Formula & Symmetry & Case & Functional & Remark & Calculated band gap [eV] & lab value \\
\hline
MoO2 & - & (110) film, about 10 Å thick, with S for the outermost O & PBEsol+DMFT & - & 0.0 & - \\
Sc$_{2}$CoAl$_{3}$ & P6$_{3}$/mmc, no. 194 & - & EV93 & - & 0.0 & - \\
La$_{2}$RhPdGe$_{4}$ & Amm2, no. 38 & - & HISS & - & 0.0 & - \\
Ca$_{3}$ScNSb$_{2}$ & Immm, no. 71 & - & DFT (r2SCAN) & - & 0.2 & - \\
K$_{2}$PdS$_{2}$ & Cmc2$_{1}$, no. 36 & - & DFT-PBEsol & - & 1.1 & - \\
RbGaH & C2/m, no. 12 & - & DFT (r2SCAN) & - & 0.0 & - \\
cementite-type triiron boride & - & - & DFT (r2SCAN) & - & 0.0 & - \\
La$_{5}$Ta$_{2}$O$_{12}$ & C2/m, no. 12 & - & DFT (r2SCAN) & - & 0.0 & - \\
indium(II) selenide & C2/m, no. 12 & - & rev-vdW-DF2 & doubtful: the gap is so narrow that the bands may be crossed or inverted & 0.1 & InSe (γ, R3m): band gap = 1.25 eV (single crystal, 298 K, PL peak energy, exfoliated multilayer flake about 20 nm thick, photoluminescence) \\
ZrPdAg & P6$_{3}$/mmc, no. 194 & - & rev-vdW-DF2 & - & 0.0 & - \\
Mo3GeSi5 & Imm2 & (110) surface, 12.2 Å film & DFT-PBEsol & - & 0.0 & - \\
BaYAs & I4/mmm, no. 139 & - & M11-L & - & 0.0 & - \\
CsPbSb & Cmc2$_{1}$, no. 36 & - & hybrid DFT (HSE06) & - & 0.7 & - \\
Mn$_{2}$Ni$_{4}$Zn$_{3}$(001) surface & C2/m, no. 12 & thickness t = 14.7 Å & HISS & - & 0.0 & - \\
Pd$_{4}$Au$_{5}$ & - & (001)-oriented film, roughly 12 Å in thickness, a {100} face of the cubic parent, outermost gold substituted with copper & HSE12 & - & 0.0 & - \\
LaPb(001) surface & I4$_{1}$/amd, no. 141 & thickness t = 11.0 Å & DFT (LDA) & - & 0.0 & - \\
Ti$_{3}$Mo$_{2}$(0001) surface & R$\bar{3}$m, no. 166 & thickness t = 18.3 Å & HSE12s & - & 0.0 & - \\
InNiSb & F-43m & (110) surface, 4.4 Å film & PBEsol+DMFT & - & 0.0 & - \\
TaMo$_{4}$S$_{10}$ & Cm, no. 8 & 2D slab, 2-layer-thick film & r2SCAN+SOC & - & 0.0 & - \\
LaYPdCu(110) surface & F$\bar{4}$3m, no. 216 & thickness t = 5.0 Å & hybrid DFT (HSE06) & - & 0.0 & - \\
Ta$_{3}$Al$_{2}$(100) surface & P4/mbm, no. 127 & thickness t = 10.4 Å & DFT (r2SCAN) & - & 0.0 & - \\
yttrium disilicide & - & (10$\bar{1}$1)-oriented film, ~8 Å thick, outermost Si replaced by Ge & HISS & - & 0.0 & - \\
Mg2Y3Au3Zn & Amm2 & (010) surface, 13.0 Å film & BEEF-vdW & - & 0.0 & - \\
YMnSiN(100) surface & P4/nmm, no. 129 & thickness t = 5.4 Å & DFT-PBEsol & - & 0.0 & - \\